First-principles data

AlGaN2 in P3m1, +1.5% axial strain in the [0001] direction | DFT-PBE | m_e*: 0.23 m₀
4H-zinc sulfide, (0001) plane strained biaxially by -1.5% | DFT-PBE | m_e*: 0.17 m₀ [experimental value: unstrained ZnS (hexagonal (C6v)): electron mass 0.28 m_e (single crystal)]
AlGa5N6 in Cm, (100) plane strained biaxially by +3% | RPBE | m_e*: 0.15 m₀
MoWO6 in Cmm2, +1.5% axial strain in the [001] direction | DFT-PBE (remark: doubtful) | m_e*: 0.39 m₀
SiGe in P21/m, (001) plane strained biaxially by +1% | GFN1-xTB (tight binding) (remark: doubtful: the gap is so narrow that the bands may be inverted) | m_e*: 0.20 m₀
In5LiTe8 in C2 | DFT-r2SCAN | m_e*: 0.14 m₀
open-framework silicon (Si24) | DFT-PBEsol | m_e*: 0.30 m₀ [experimental value: Si (phase not stated): electron mass 0.19 m_e (smallest effective mass)]
ZnBaOSe in Pm, (001) plane strained biaxially by +1.5% | DFT-PBE | m_e*: 0.38 m₀
CuPb2TeO6 in I4/m, (001) plane strained biaxially by +2% | DFT-r2SCAN | m_e*: 1.17 m₀
AlFe2BiO6 in R3 | DFT-PBE | m_e*: 1.72 m₀
titanium dioxide-II in Pbcn, -0.8% axial strain in the [001] direction | GFN1-xTB (tight binding) (remark: doubtful) | m_e*: 4.50 m₀ [experimental value: unstrained TiO2 (anatase, I41/amd): electron mass 1 m_e (smallest effective mass, slightly oxygen-deficient)]
HfZrSr2O6 in Pmm2, cell parameters taken from Sr2ZrTiO6 | rSCAN | m_e*: 0.60 m₀